r2SCAN meta-GGA run on ZrOF2·6H2O (P2/m) finished: formation enthalpy = -1.54 eV atom⁻¹
DFT (PBEsol) run on RhPt4SnP (P4/mmm) finished: formation enthalpy = -0.45 eV atom⁻¹
r²SCAN+rVV10 run on ScZnSi (P-6m2) finished: formation enthalpy = -0.56 eV atom⁻¹
r2SCAN meta-GGA run on KHoIn7 (P4/mmm) finished: formation enthalpy = -0.31 eV atom⁻¹
r2SCAN meta-GGA run on TiNiP (Pnma) finished: formation enthalpy = -1.13 eV atom⁻¹
r²SCAN+rVV10 run on HgPt2Te4 (Fd-3m) finished: formation enthalpy = -0.26 eV atom⁻¹
r2SCAN meta-GGA run on MgCrN2 (R-3m) finished: formation enthalpy = -0.84 eV atom⁻¹
r2SCAN meta-GGA run on CsZrO(BO3) (P-62m) finished: formation enthalpy = -2.95 eV atom⁻¹
r2SCAN meta-GGA run on VMo2P3 (P-62m) finished: formation enthalpy = -0.77 eV atom⁻¹
r2SCAN meta-GGA run on ZrCu4In (F-43m) finished: formation enthalpy = -0.16 eV atom⁻¹
r²SCAN+rVV10 run on rhombohedral germanium monotelluride finished: formation enthalpy = -0.04 eV atom⁻¹ [expt.: formation enthalpy = -7.8 kcal/mol (298 K)]
r²SCAN+rVV10 run on Li2NiN (P6/mmm) finished: formation enthalpy = -0.39 eV atom⁻¹
r²SCAN+rVV10 run on cesium hydrogen sulfide (P4/nmm) finished: formation enthalpy = -0.95 eV atom⁻¹ [expt.: CsHS (Pm-3m): formation enthalpy = -263.2 kJ/mol]
r2SCAN meta-GGA run on Li5Pt (P6/mmm) finished: formation enthalpy = -0.29 eV atom⁻¹
r2SCAN meta-GGA run on Sr2H2(BH4)Br (R3m) finished: formation enthalpy = -0.78 eV atom⁻¹
r2SCAN meta-GGA run on Li7Zn5Ge3 (Fmm2) finished: formation enthalpy = -0.31 eV atom⁻¹
r2SCAN meta-GGA run on SrCoO2 (Cmmm) finished: formation enthalpy = -2.06 eV atom⁻¹
r²SCAN+rVV10 run on Cs3LiAuI5 (Cm) finished: formation enthalpy = -1.32 eV atom⁻¹
r²SCAN+D3 run on (HF)3(NF3) (R3) finished: formation enthalpy = -1.17 eV atom⁻¹
r²SCAN+rVV10 run on LiCuF4 (I4/mcm) finished: formation enthalpy = -2.13 eV atom⁻¹
r²SCAN+rVV10 run on CaLa3 (Pm-3m) finished: formation enthalpy = 0.09 eV atom⁻¹
DFT (PBEsol) run on LiBiW2O8 (C2) finished: formation enthalpy = -2.03 eV atom⁻¹
r2SCAN meta-GGA run on MgWB4 (P6/mmm) finished: formation enthalpy = -0.26 eV atom⁻¹
r2SCAN meta-GGA run on Sr4CdGe3 (Pmm2) finished: formation enthalpy = -0.61 eV atom⁻¹